Computed values

DFT-r2SCAN predicts that the (11-20) facet of Sc2BaS3 in P-3m1, No. 164 (5.7 Å thick) has an average nearest-neighbor distance of 2.620 angstrom, a film thickness (nucleus to nucleus) of 4.481 angstrom and a shortest interatomic distance of 2.453 angstrom. DFT-PBEsol gives the (100) facet of NiCaAsN in P4/nmm, No. 129 (3.7 Å thick) an E_vac − E_CBM of 3.28 eV. DFT-r2SCAN gives bismuth incorporated on the tin sublattice in stannite SnCoCu2Se4 (1-in-4 replacement) an a-axis lattice constant of 5.689 angstrom, a c lattice constant of 11.30 angstrom, a mean dopant–neighbour distance over the 4 closest atoms of 2.758 angstrom and a change in average atomic volume of 1.125 %. DFT-r2SCAN gives the (101) facet of RhFeTi4 in P4/mmm, No. 123 (11.4 Å thick) an average nearest-neighbor distance of 2.512 angstrom, a film thickness (nucleus to nucleus) of 10.46 angstrom and a shortest interatomic distance of 2.265 angstrom. DFT-PBEsol gives P substituting for Te (next to 3 K, 1 Sc and 2 Y) in K2YScTe4 in P2/m (1 in 16) a computed largest energy gap near the Fermi level of 0.823 eV and a computed HOMO-LUMO energy gap ΔEHL of 0.000 eV. rVV10 predicts that phosphorus incorporated on the sulfur sublattice (site 1 of 3) in Ge2Sb4S3Te5 in Cm, No. 8 (1-in-9 replacement) has a substitution energy E_sub of 1.07 eV. MACE-MPA-0 (machine-learned potential) predicts that MnNbTaB4 in Imm2, No. 44 has a Voigt–Reuss–Hill shear modulus of 176.6 GPa, a modulus of elasticity (Hill average) of 434.4 GPa, a ν (Hill average) of 0.230, a longitudinal sound speed in the polycrystalline material of 7.444 km/s, a transverse acoustic velocity vT in polycrystalline form of 4.409 km/s and a Debye temperature from elastic wave velocities of 681.4 K. DFT-PBEsol gives the (110) facet of SnNiPdZr in F-43m, No. 216 (6.8 Å thick) a work function φ of 4.18 eV. r2SCAN+rVV10 gives a neutral Sc vacancy in Sc2NiIn8 in P4/mmm (33-atom cell, from the pure elements) a ΔEf of 1.62 eV. DFT-r2SCAN gives the (010) facet of BiCd2Ag3O6 in C2/m, No. 12 (15.2 Å thick) a valence band maximum below the vacuum level of 5.15 eV. DFT-HSE06 predicts that a neutral indium-on-iridium antisite defect in InIr2Ti2 in P4/mbm, No. 127 (calculated in a cell of 40 atoms) has an electronic density of states near the Fermi level (within about 0.4 eV) of 0.398 states/eV per atom. DFT-PBEsol predicts that the (11-20) facet of Al2CuNi in R3m, No. 160 (8.2 Å thick) has a work function φ of 4.31 eV. DFT-r2SCAN predicts that titanium incorporated on the zirconium sublattice in CuPd2Zr in Pmmn, No. 59 (1-in-8 replacement) has an electronic density of states near the Fermi level (within about 0.4 eV) of 0.425 states/eV per atom. DFT-r2SCAN gives Ni6AlTe2 in Cm an electronic density of states near the Fermi level (within about 0.4 eV) of 0.717 states/eV per atom. PBEsol+D3 gives HgTl2Se2 in Pbam, No. 55 (remark: doubtful: it includes the strain energy of another functional's geometry) an enthalpy of formation of -0.22 eV per atom. r2SCAN+SOC predicts that a neutral lanthanum-on-barium antisite defect (8-fold site) in Au4LaBa3 in P4/mmm, No. 123 (calculated in a cell of 32 atoms) has an electronic density of states near the Fermi level (within about 0.4 eV) of 0.720 states/eV per atom. DFT-r2SCAN gives the (110) surface of Cu2HgSiS2Se2 in Fmm2 (8.3 Å film) a surface energy of 0.56 J m⁻². rev-vdW-DF2 gives Cu19Ag in P-1, No. 2 an electronic density of states near the Fermi level (within about 0.4 eV) of 0.293 states/eV per atom. OFR2 predicts that I substituting for Te (next to 3 Pd) in HfPdTe4 in P-3m1 (1 in 16) has an electronic density of states near the Fermi level (within about 0.4 eV) of 0.466 states/eV per atom. SOGGA predicts that the (101) facet of Zn2Cu4Ca in I4/mmm, No. 139 (7.8 Å thick) (remark: doubtful: it includes the strain energy of another functional's geometry) has a surface energy of 1.53 J m⁻². DFT-r2SCAN gives the (10-10) surface of Sr6PtBi2 in P-62m (15.2 Å film) a work function φ of 2.40 eV. PET-OMat-S (machine-learned potential) predicts that the (110) surface of Cs2LiFeCl6 in Fm-3m (14.1 Å film) (remark: not the ground state) has a surface energy of 0.11 J m⁻². DFT-HSE06 predicts that PbSn3ZnNi2 in Cm, No. 8 has an electronic density of states near the Fermi level (within about 0.4 eV) of 0.316 states/eV per atom and an enthalpy of mixing ΔH_mix from the R-3m end members Ni2ZnSn4 and Ni2ZnPb4 of 10.46 meV/atom. AM05 gives gold incorporated on the tantalum sublattice in Ta2O5 in Cmmm, No. 65 (1-in-8 replacement) a computed HOMO-LUMO energy gap ΔEHL of 0.375 eV.